## LaYGa2O6 [I-4, #82]
r²SCAN+rVV10 results
formation enthalpy: -3.05 eV/atom